- Sc3Mg2Zr in P4/mmm: r²SCAN 3d-projected electron count per Sc site in the occupied bands 1.9, centre of gravity of the occupied Sc 3d states with respect to the Fermi energy -0.99 eV, 4d-projected electron count per Zr site in the occupied bands 3.3, centre of gravity of the occupied Zr 4d states with respect to the Fermi energy -1.11 eV